Calculated properties

compound; case; theory; ¹³C Fermi contact term a [MHz]; anisotropic ¹³C HFC A_aniso (A∥ = A_iso + 2A_aniso) [MHz]; net spin within the atom's Voronoi cell [electrons]
cubic diamond (carbon); Be on a lattice site paired with Be on a lattice site, charge 0, spin 1, about C3v symmetry, nucleus: C with 4 C at 1.52 to 1.55 Å, 1.52 Å from the atom with the most spin, mean of 6 alike; DD-PBE0 on HSE06 geometries; -2.14; 1.63; 0.018